Relaxed structures from a DFT study of W on Si's site at the 90° Shockley partial in Si (Fd-3m)

They can include metastable forms and reference structures, such as a clean host or a free molecule. Learned potentials proposed many of the starting structures, and made any amorphous part.

The defect in the dipole's cell (Si575W), relaxed in r2SCAN:
576
Lattice="18.8602 -18.9094 0.0129 21.0645 18.9094 -0.0214 0 0 15.3992" pbc="T T T"
Si 19.641 -16.149 0.015
Si 21.829 -15.346 0.019
Si 15.067 -13.004 0.008
Si 21.738 -12.989 0.016
Si 17.288 -12.207 0.014
Si 23.923 -12.158 0.018
Si 10.545 -9.881 0.008
Si 17.258 -9.842 0.013
Si 23.898 -9.817 0.018
Si 19.483 -9.057 0.016
Si 19.511 -6.698 0.019
Si 26.124 -6.699 0.026
Si 8.261 -5.886 0.006
Si 15.066 -5.899 0.007
Si 21.737 -5.911 0.021
Si 21.809 -3.555 0.034
Si 34.857 -3.639 0.018
Si 15.162 -3.531 0.007
Si 3.685 -2.755 0.016
Si 17.436 -2.758 0.009
Si 24.03 -2.765 0.047
Si 17.733 -0.409 0.012
Si 1.083 0.398 0.025
Si 20.257 2.746 0.002
Si 34.009 2.696 0.001
Si 7.34 2.798 0.003
Si 13.74 2.901 0.02
Si 29.328 3.373 0
Si 22.508 3.539 -0.005
Si 36.219 3.542 -0.004
Si 15.951 3.605 0.008
Si 29.358 5.787 -0.004
Si 16.015 5.94 0.013
Si 22.617 5.898 -0.005
Si 31.601 6.621 -0.014
Si 18.225 6.71 0.001
Si 24.862 6.671 -0.009
Si 24.895 9.04 -0.006
Si 11.636 9.092 -0.005
Si 18.25 9.056 0.006
Si 13.854 9.816 0.039
Si 20.458 9.848 -0.005
Si 27.13 9.822 0.004
Si 20.428 12.204 -0.005
Si 27.106 12.199 -0.005
Si 16.033 12.936 -0.001
Si 22.635 12.997 -0.011
Si 22.543 15.355 -0.011
Si 18.14 16.137 0.001
Si 28.35 -5.969 0.066
Si 3.35 -0.396 0.077
Si 7.629 0.434 0.071
Si 13.842 12.144 0.079
Si 30.613 -2.86 0.193
Si 28.428 -3.641 0.281
Si 13.344 0.619 0.265
Si 31.127 -0.614 0.641
Si 11.131 0.623 1.257
Si 33.335 -0.607 1.65
Si 11.717 -3.426 1.806
Si 27.6 -0.45 1.846
Si 23.313 0.379 1.848
Si 10.575 2.876 1.763
Si 16.321 -16.148 1.935
Si 18.523 -15.346 1.94
Si 18.421 -12.989 1.937
Si 25.024 -12.955 1.929
Si 13.893 -12.262 1.932
Si 20.628 -12.198 1.939
Si 13.89 -9.868 1.927
Si 20.595 -9.842 1.939
Si 27.187 -9.816 1.924
Si 9.43 -9.052 1.934
Si 16.129 -9.066 1.94
Si 22.804 -9.043 1.945
Si 16.161 -6.689 1.944
Si 22.828 -6.694 1.946
Si 9.435 -6.644 1.925
Si 18.408 -5.911 1.945
Si 11.685 -5.827 1.868
Si 4.84 -3.534 1.944
Si 33.761 -2.893 1.939
Si 14.053 -2.699 1.911
Si 21.038 -0.404 1.908
Si 37.704 0.401 1.903
Si 23.62 2.726 1.902
Si 4.075 2.763 1.934
Si 16.963 2.754 1.936
Si 25.927 3.432 1.858
Si 32.727 3.374 1.918
Si 19.189 3.546 1.928
Si 6.226 3.612 1.908
Si 12.707 3.742 1.924
Si 25.995 5.828 1.884
Si 32.717 5.79 1.911
Si 19.296 5.901 1.926
Si 12.729 6.052 1.935
Si 28.252 6.603 1.935
Si 14.95 6.735 1.94
Si 21.52 6.697 1.918
Si 8.341 6.772 1.872
Si 28.268 9.011 1.922
Si 21.558 9.056 1.92
Si 17.157 9.845 1.933
Si 23.781 9.849 1.912
Si 17.127 12.187 1.936
Si 23.759 12.213 1.915
Si 19.318 12.987 1.923
Si 25.983 13.008 1.919
Si 19.234 15.338 1.925
Si 21.414 16.145 1.918
Si 21.08 18.502 1.919
Si 29.409 -9.104 1.953
Si 29.408 -6.79 1.978
Si 31.6 -6.021 2.036
Si 25.045 -5.916 1.951
Si 25.128 -3.567 1.957
Si 18.5 -3.546 1.952
Si 20.745 -2.753 1.953
Si 7.061 -2.703 1.954
Si 14.523 -0.369 2.011
Si 4.48 0.416 1.999
Si 16.741 0.4 1.959
Si 30.376 2.63 2.006
Si 14.958 9.061 1.957
Si 31.592 -3.697 2.118
Si 27.339 -2.787 2.116
Si 6.794 -0.336 2.106
Si 29.794 0.326 2.3
Si 11.23 -0.337 3.464
Si 34.254 0.334 3.666
Si 26.499 0.369 3.734
Si 9.467 3.69 3.701
Si 12.775 -9.035 3.844
Si 12.79 -6.634 3.824
Si 10.658 -2.647 3.754
Si 24.283 -0.406 3.813
Si 36.568 -0.418 3.776
Si 1.102 0.405 3.84
Si 20.269 2.748 3.847
Si 26.978 2.694 3.848
Si 33.985 2.7 3.818
Si 13.679 2.794 3.832
Si 22.522 3.539 3.826
Si 36.209 3.53 3.829
Si 22.629 5.902 3.832
Si 9.449 6.014 3.775
Si 31.606 6.627 3.844
Si 24.877 6.676 3.804
Si 24.912 9.054 3.821
Si 20.449 9.836 3.847
Si 27.153 9.851 3.839
Si 20.421 12.192 3.846
Si 27.15 12.246 3.837
Si 22.627 12.986 3.84
Si 22.535 15.342 3.839
Si 18.118 16.146 3.84
Si 19.647 -16.145 3.866
Si 21.832 -15.34 3.871
Si 15.063 -13.014 3.853
Si 21.733 -12.99 3.866
Si 17.287 -12.215 3.86
Si 23.925 -12.191 3.865
Si 10.546 -9.877 3.856
Si 17.261 -9.85 3.86
Si 23.889 -9.848 3.867
Si 19.486 -9.061 3.864
Si 26.089 -9.068 3.857
Si 19.518 -6.701 3.865
Si 26.09 -6.742 3.876
Si 28.306 -6.046 3.895
Si 15.051 -5.871 3.867
Si 21.741 -5.905 3.869
Si 8.324 -5.807 3.859
Si 21.839 -3.55 3.868
Si 34.827 -3.611 3.889
Si 15.119 -3.492 3.875
Si 8.312 -3.389 3.852
Si 3.667 -2.765 3.862
Si 24.065 -2.759 3.871
Si 17.41 -2.743 3.876
Si 3.335 -0.405 3.867
Si 17.715 -0.393 3.92
Si 13.425 0.434 3.903
Si 19.986 0.397 3.864
Si 7.294 2.898 3.86
Si 15.9 3.551 3.858
Si 29.354 5.811 3.898
Si 15.993 5.9 3.862
Si 18.208 6.686 3.851
Si 11.642 6.777 3.867
Si 18.241 9.035 3.852
Si 11.64 9.095 3.887
Si 13.86 9.812 3.889
Si 13.848 12.134 3.924
Si 16.025 12.955 3.868
Si 28.334 -3.744 3.981
Si 30.469 -2.876 4.043
Si 29.319 3.411 3.955
Si 7.703 0.607 4.125
Si 29.902 -0.622 4.51
Si 9.906 0.613 5.127
Si 27.683 -0.606 5.483
Si 10.443 2.858 5.634
Si 11.707 -3.433 5.74
Si 33.417 -0.432 5.7
Si 37.698 0.395 5.698
Si 25.859 3.563 5.734
Si 25.964 5.917 5.746
Si 8.356 6.757 5.726
Si 21.105 18.51 5.738
Si 16.3 -16.155 5.78
Si 18.508 -15.356 5.79
Si 18.413 -12.996 5.789
Si 25.023 -12.938 5.804
Si 13.939 -12.209 5.778
Si 20.622 -12.205 5.792
Si 13.915 -9.833 5.768
Si 20.589 -9.849 5.792
Si 27.194 -9.819 5.78
Si 22.796 -9.054 5.791
Si 29.399 -9.053 5.823
Si 9.43 -9.05 5.782
Si 16.15 -9.048 5.783
Si 16.18 -6.68 5.781
Si 22.819 -6.707 5.795
Si 29.393 -6.731 5.847
Si 9.434 -6.648 5.781
Si 18.425 -5.904 5.789
Si 25.029 -5.934 5.799
Si 11.68 -5.832 5.762
Si 4.825 -3.553 5.778
Si 25.092 -3.597 5.802
Si 18.528 -3.546 5.787
Si 33.712 -2.794 5.79
Si 7.032 -2.707 5.77
Si 14.013 -2.692 5.822
Si 20.778 -2.747 5.792
Si 21.052 -0.397 5.782
Si 4.318 0.41 5.82
Si 16.584 0.408 5.845
Si 23.286 0.413 5.754
Si 16.953 2.749 5.785
Si 4.079 2.775 5.784
Si 23.594 2.762 5.764
Si 19.188 3.538 5.771
Si 32.856 3.503 5.774
Si 6.235 3.636 5.804
Si 12.655 3.594 5.764
Si 12.698 5.942 5.781
Si 19.296 5.897 5.773
Si 32.783 5.876 5.765
Si 14.917 6.689 5.788
Si 21.525 6.686 5.762
Si 28.227 6.663 5.79
Si 14.943 9.025 5.803
Si 21.559 9.046 5.766
Si 28.259 9.047 5.774
Si 17.149 9.813 5.778
Si 23.786 9.829 5.755
Si 17.129 12.155 5.775
Si 23.757 12.195 5.759
Si 19.314 12.985 5.769
Si 25.977 12.99 5.763
Si 19.234 15.343 5.76
Si 21.418 16.148 5.761
Si 31.603 -6.004 5.854
Si 31.587 -3.682 5.91
Si 27.3 -2.876 5.858
Si 6.527 -0.372 5.883
Si 14.26 -0.329 5.948
Si 30.632 2.673 5.867
Si 31.23 0.363 6.15
Si 9.813 -0.369 7.312
Si 26.739 0.421 7.433
Si 10.408 -2.679 7.598
Si 24.443 -0.388 7.614
Si 34.516 0.368 7.592
Si 27.01 2.752 7.611
Si 9.463 3.686 7.594
Si 19.642 -16.147 7.716
Si 21.83 -15.343 7.72
Si 15.072 -12.997 7.71
Si 21.74 -12.985 7.717
Si 17.294 -12.2 7.716
Si 23.924 -12.151 7.72
Si 10.55 -9.866 7.709
Si 17.265 -9.835 7.714
Si 23.903 -9.809 7.72
Si 12.785 -9.053 7.694
Si 19.491 -9.047 7.717
Si 26.109 -9.021 7.704
Si 12.814 -6.667 7.674
Si 19.524 -6.686 7.719
Si 26.133 -6.68 7.725
Si 8.261 -5.884 7.706
Si 15.069 -5.895 7.707
Si 21.753 -5.891 7.721
Si 34.844 -3.638 7.67
Si 8.187 -3.509 7.698
Si 15.165 -3.528 7.707
Si 21.858 -3.532 7.721
Si 3.686 -2.757 7.717
Si 17.439 -2.755 7.711
Si 24.094 -2.732 7.719
Si 17.733 -0.406 7.712
Si 36.727 -0.412 7.655
Si 1.083 0.398 7.726
Si 19.97 0.4 7.69
Si 20.257 2.749 7.701
Si 34.016 2.703 7.703
Si 7.34 2.798 7.705
Si 13.742 2.901 7.723
Si 29.331 3.435 7.721
Si 22.507 3.547 7.694
Si 36.225 3.547 7.698
Si 15.953 3.605 7.708
Si 29.362 5.83 7.703
Si 16.017 5.94 7.713
Si 22.616 5.905 7.694
Si 9.44 6.01 7.654
Si 31.609 6.642 7.688
Si 18.228 6.708 7.701
Si 24.859 6.686 7.684
Si 11.64 6.766 7.703
Si 24.893 9.049 7.69
Si 11.633 9.095 7.73
Si 18.253 9.054 7.705
Si 13.854 9.81 7.727
Si 20.461 9.846 7.693
Si 27.13 9.826 7.703
Si 20.429 12.202 7.693
Si 27.106 12.202 7.695
Si 16.029 12.936 7.691
Si 22.638 12.991 7.688
Si 22.544 15.352 7.689
Si 18.132 16.135 7.681
Si 28.34 -5.897 7.769
Si 28.362 -3.552 7.836
Si 3.35 -0.397 7.779
Si 7.629 0.433 7.772
Si 13.84 12.136 7.752
Si 30.587 -2.857 7.858
Si 13.345 0.618 7.966
Si 31.131 -0.616 8.333
Si 11.132 0.622 8.958
Si 33.332 -0.611 9.348
Si 27.547 -0.326 9.446
Si 11.719 -3.424 9.507
Si 23.311 0.396 9.546
Si 10.576 2.874 9.464
Si 16.326 -16.147 9.636
Si 18.527 -15.342 9.641
Si 18.426 -12.985 9.638
Si 25.028 -12.946 9.63
Si 13.894 -12.259 9.632
Si 20.634 -12.19 9.64
Si 13.892 -9.866 9.626
Si 20.606 -9.832 9.639
Si 27.192 -9.796 9.628
Si 16.131 -9.063 9.639
Si 9.431 -9.045 9.636
Si 22.814 -9.024 9.645
Si 16.166 -6.686 9.643
Si 22.852 -6.672 9.644
Si 9.436 -6.639 9.626
Si 18.413 -5.906 9.643
Si 25.068 -5.874 9.65
Si 11.687 -5.824 9.568
Si 4.838 -3.535 9.646
Si 18.517 -3.543 9.646
Si 25.18 -3.523 9.644
Si 33.799 -2.893 9.609
Si 14.054 -2.699 9.611
Si 20.768 -2.749 9.64
Si 21.04 -0.397 9.607
Si 37.708 0.401 9.609
Si 23.619 2.745 9.605
Si 4.078 2.767 9.634
Si 16.965 2.755 9.638
Si 32.727 3.376 9.618
Si 19.192 3.546 9.63
Si 25.909 3.508 9.582
Si 6.228 3.619 9.609
Si 12.709 3.74 9.627
Si 32.718 5.793 9.61
Si 19.298 5.901 9.627
Si 25.983 5.878 9.598
Si 12.731 6.049 9.643
Si 28.249 6.627 9.642
Si 14.951 6.739 9.639
Si 21.523 6.696 9.621
Si 8.344 6.788 9.574
Si 28.267 9.026 9.627
Si 21.558 9.056 9.622
Si 17.157 9.844 9.63
Si 23.784 9.843 9.618
Si 17.126 12.186 9.628
Si 23.76 12.208 9.619
Si 19.317 12.986 9.62
Si 25.983 13.007 9.621
Si 19.223 15.337 9.613
Si 21.406 16.143 9.613
Si 21.083 18.502 9.623
Si 29.394 -9.029 9.668
Si 29.363 -6.692 9.718
Si 31.6 -6.067 9.715
Si 31.659 -3.761 9.699
Si 7.06 -2.704 9.655
Si 14.525 -0.37 9.711
Si 4.481 0.419 9.699
Si 16.743 0.402 9.661
Si 30.377 2.629 9.707
Si 14.957 9.065 9.653
Si 27.371 -2.636 9.753
Si 6.793 -0.336 9.807
Si 29.763 0.331 9.948
Si 11.231 -0.338 11.164
Si 34.243 0.318 11.37
Si 26.495 0.425 11.378
Si 9.467 3.694 11.399
Si 12.774 -9.036 11.543
Si 12.791 -6.635 11.524
Si 24.081 -2.743 11.546
Si 10.658 -2.647 11.454
Si 24.292 -0.391 11.507
Si 36.563 -0.423 11.478
Si 1.105 0.409 11.541
Si 26.978 2.724 11.545
Si 33.983 2.687 11.515
Si 13.682 2.789 11.532
Si 22.522 3.538 11.535
Si 36.206 3.524 11.528
Si 22.629 5.901 11.54
Si 9.45 6.019 11.473
Si 31.605 6.625 11.543
Si 24.877 6.676 11.532
Si 24.912 9.053 11.538
Si 20.449 9.837 11.548
Si 27.152 9.854 11.546
Si 20.419 12.193 11.546
Si 27.149 12.248 11.541
Si 22.626 12.984 11.541
Si 22.527 15.341 11.538
Si 18.119 16.142 11.536
Si 19.653 -16.139 11.566
Si 21.839 -15.33 11.57
Si 15.061 -13.019 11.552
Si 21.745 -12.975 11.564
Si 17.285 -12.216 11.559
Si 23.939 -12.164 11.563
Si 10.547 -9.878 11.556
Si 17.261 -9.851 11.559
Si 23.917 -9.812 11.564
Si 19.487 -9.059 11.562
Si 26.119 -9 11.556
Si 19.522 -6.699 11.562
Si 26.167 -6.653 11.566
Si 15.052 -5.871 11.565
Si 21.747 -5.9 11.564
Si 8.323 -5.806 11.56
Si 28.318 -5.674 11.589
Si 34.831 -3.622 11.58
Si 15.124 -3.493 11.572
Si 21.852 -3.543 11.564
Si 8.312 -3.389 11.553
Si 3.661 -2.765 11.561
Si 17.417 -2.743 11.57
Si 3.337 -0.403 11.568
Si 17.719 -0.394 11.621
Si 13.427 0.43 11.603
Si 19.99 0.396 11.567
Si 20.27 2.747 11.551
Si 7.295 2.9 11.559
Si 29.318 3.413 11.649
Si 15.9 3.554 11.558
Si 29.354 5.814 11.596
Si 15.993 5.905 11.562
Si 18.209 6.687 11.551
Si 11.638 6.793 11.563
Si 18.24 9.037 11.552
Si 11.632 9.116 11.579
Si 13.859 9.813 11.588
Si 13.852 12.133 11.62
Si 16.03 12.948 11.564
Si 30.769 -3.021 11.736
Si 7.704 0.609 11.823
W 28.424 -3.173 11.867
Si 29.847 -0.819 12.067
Si 9.907 0.613 12.826
Si 27.644 -0.847 12.949
Si 10.444 2.858 13.331
Si 11.708 -3.435 13.439
Si 33.38 -0.455 13.398
Si 37.695 0.392 13.397
Si 8.36 6.769 13.42
Si 21.104 18.511 13.437
Si 16.298 -16.159 13.479
Si 18.506 -15.358 13.488
Si 18.411 -13 13.487
Si 25.027 -12.93 13.5
Si 13.928 -12.226 13.476
Si 20.62 -12.209 13.49
Si 20.584 -9.856 13.489
Si 13.907 -9.845 13.466
Si 27.203 -9.804 13.469
Si 9.429 -9.055 13.482
Si 16.144 -9.056 13.481
Si 22.791 -9.065 13.487
Si 29.394 -9.002 13.5
Si 9.434 -6.651 13.481
Si 16.176 -6.686 13.48
Si 22.804 -6.725 13.492
Si 29.373 -6.661 13.478
Si 25.019 -5.977 13.49
Si 18.421 -5.909 13.485
Si 11.68 -5.834 13.462
Si 24.969 -3.65 13.514
Si 4.823 -3.552 13.477
Si 18.525 -3.55 13.484
Si 20.774 -2.753 13.487
Si 33.782 -2.795 13.517
Si 7.03 -2.707 13.469
Si 14.014 -2.694 13.52
Si 21.057 -0.403 13.485
Si 4.32 0.413 13.519
Si 16.584 0.407 13.545
Si 23.296 0.398 13.459
Si 30.616 2.599 13.534
Si 16.952 2.749 13.485
Si 23.597 2.747 13.469
Si 4.082 2.779 13.482
Si 19.187 3.538 13.473
Si 25.872 3.51 13.462
Si 32.838 3.466 13.469
Si 6.238 3.642 13.502
Si 12.655 3.594 13.458
Si 32.769 5.849 13.463
Si 12.699 5.941 13.469
Si 19.295 5.897 13.475
Si 25.973 5.88 13.47
Si 14.916 6.695 13.488
Si 21.523 6.686 13.466
Si 28.229 6.65 13.494
Si 14.94 9.033 13.507
Si 21.558 9.047 13.469
Si 28.259 9.039 13.477
Si 17.147 9.815 13.479
Si 23.783 9.831 13.464
Si 17.128 12.156 13.477
Si 23.755 12.197 13.463
Si 19.313 12.986 13.47
Si 25.975 12.992 13.464
Si 19.226 15.343 13.465
Si 21.411 16.148 13.462
Si 31.611 -6.036 13.567
Si 6.528 -0.371 13.582
Si 14.261 -0.331 13.648
Si 31.692 -3.727 13.714
Si 27.179 -3.086 13.843
Si 31.133 0.244 13.786
Si 9.813 -0.369 15.01
Si 26.79 0.154 15.119
Si 10.408 -2.679 15.296
Si 24.436 -0.441 15.321
Si 34.496 0.362 15.278
Si 27.034 2.574 15.296
Si 9.464 3.687 15.29
Si 9.441 6.011 15.346
Si 12.78 -9.062 15.393
Si 26.107 -9.037 15.399
Si 12.811 -6.674 15.373
Si 8.187 -3.51 15.396
Si 36.715 -0.413 15.351
Si 19.971 0.397 15.389
Si 11.641 6.764 15.385
